Simulation summary

HISS run on tetragonal Sb₂CrO₂S₃ (space group I4/mmm, No. 139), AFM, alternating (110) planes finished: average DOS within approximately ±0.4 eV of the Fermi level = 0.283 states/eV per atom, highest spin moment of any atom = 2.830 μB
GGA-PBEsol run on cubic Fe₁₂NiPd₃ (space group Pm3̄m, No. 221), lattice fixed to that of Fe₁₂Co₃Ni finished: average DOS within approximately ±0.4 eV of the Fermi level = 1.150 states/eV per atom, spin polarization ratio near the Fermi energy = -44.66 %, highest spin moment of any atom = 2.667 μB
r²SCAN run on D8m pentamolybdenum trisilicide, under uniaxial strain of +0.75% in the [110] direction finished: average DOS within approximately ±0.4 eV of the Fermi level = 0.610 states/eV per atom, strain energy E_s = 0.895 meV/atom, uniaxial stress (tension positive) = 2.801 GPa
rVV10 run on NbZr3Se5Te3 (space group P3m1), on the lattice of NbMo3Se5Te3 finished: average DOS within approximately ±0.4 eV of the Fermi level = 0.779 states/eV per atom
GGA-PBEsol run on Ir3Cd7 (space group Im-3m), -0.5% biaxial strain in the (111) plane finished: average DOS within approximately ±0.4 eV of the Fermi level = 0.501 states/eV per atom, strain energy E_s = 0.222 meV/atom, half-trace of the in-plane stress tensor (compression negative) = -0.379 GPa
r²SCAN+rVV10 run on monoclinic CuAgC₈As₆ (space group Cm, No. 8) finished: average DOS within approximately ±0.4 eV of the Fermi level = 0.229 states/eV per atom
HSE run on rhombohedral La₂Fe₁₇ (space group R3̄m, No. 166), -1% equibiaxial strain in (0001) finished: average DOS within approximately ±0.4 eV of the Fermi level = 0.416 states/eV per atom, spin polarization ratio near the Fermi energy = -42.17 %, highest spin moment of any atom = 3.002 μB
GAM run on orthorhombic TaRuSi (space group Pnma, No. 62) finished: average DOS within approximately ±0.4 eV of the Fermi level = 0.628 states/eV per atom
HSE06+D3(BJ) run on trigonal Ta₂Sn₂S₇Se (space group P3m1, No. 156) finished: average DOS within approximately ±0.4 eV of the Fermi level = 0.235 states/eV per atom
HISS run on MgNi2 (space group Pnma) finished: average DOS within approximately ±0.4 eV of the Fermi level = 0.416 states/eV per atom
MS-PBEl run on triclinic Mn₂Pt₃Ni₃ (space group P1, No. 1) (remark: doubtful) finished: average DOS within approximately ±0.4 eV of the Fermi level = 0.946 states/eV per atom, highest spin moment of any atom = 3.452 μB
MS1 run on cubic TaMo₁₅ (space group Pm3̄m, No. 221) finished: average DOS within approximately ±0.4 eV of the Fermi level = 0.568 states/eV per atom